Computed values

At the r2SCAN level, CaNd6N7 (R-3) (remark: 4f moments left out; the magnetic order is undecided) shows a largest atomic magnetic moment of 0.09 μB, a spontaneous magnetization of 0.02 T and a magnitude of the spin polarization at the Fermi level of 26 %.
According to r2SCAN, Mn11Si5 (Amm2) has a largest atomic magnetic moment of 3.50 μB, a spontaneous magnetization of 1.38 T, a magnitude of the spin polarization at the Fermi level of 19 % and an energy of the lowest non-ferromagnetic order relative to the ferromagnetic state of -79.2 meV per magnetic atom.
At the r2SCAN level, Pd8S (R-3m) shows a mean atomic volume of 15.8 Å³ per atom.
According to r2SCAN+rVV10, MgSc6In7Te14 (R-3) has an E_f of -0.94 eV/atom.
According to SCAN, YHf5Zr9O29Cl (P1) has a ρ_calc of 6.76 g/cm³.
According to r2SCAN+rVV10, Ga4Al5Sb9 (P3m1) has a ρ_calc of 4.83 g/cm³, an energy relative to the most stable decomposition products of 0 meV per atom and an E_coh per atom of 3.34 eV/atom.
At the r2SCAN+U level, AlTi3O8 (Pmmn) (remark: the magnetic order is undecided) shows a magnetic moment of 0.08 μ_B/atom.
At the r2SCAN level, HfRhAs (P63mc) shows a mean atomic volume of 18.1 Å³ per atom.
According to PBEsol, an isolated Ga solute atom in ScGe3 (Cmcm) has a solution energy of Ga of 0.05 eV, a dissolution energy of gallium at saturation of 0.13 eV, a volume change per Ga solute atom of 0.2 Å^3 and a heat of solution at saturation minus that from the element of 0.08 eV.
According to rev-vdW-DF2, PbBiCuO2S (P4/nmm) has an E_f of -0.90 eV/atom.
According to HSEsol, Zn5Te4S (Imm2) has a computed VBM–CBM gap of 1.87 eV.
According to HSE06, as a correction to r2SCAN+rVV10, the (010) facet of Cs2NaGaAs2 (Ibam) has an ionization energy I from DFT-HSE06 of 1.85 eV and an EA (HSE06, most stable surface) of -0.10 eV.